DFT results

r2SCAN+rVV10 run on ordered Mg₀.₅Zn₀.₅Se in P-4m2, manganese replacing magnesium, ordered alloy finished: nearest-neighbour Mn–Se distance, charge state +1 = 2.48 Å, off-center distance of the Mn dopant, charge state +1 = 0.02 Å, nearest-neighbour Mn–Se distance, charge state 0 = 2.54 Å, off-center distance of the Mn dopant, charge state 0 = 0.01 Å